## orthorhombic Cd₄ZnS₅ [Cmc2₁, no. 36]
hybrid DFT (HSE06) results
theoretical Eg^dir: 2.37 eV